DFT results

compound & space group & method & adsorption energy of CO by HSE06+D4 [eV] \\
\hline
(0001)-oriented hexagonal Ga3Mo6N4 surface & P-6m2 & the study of adsorption in HSE06+D4 (starting from r²SCAN's structures) & -0.81 \\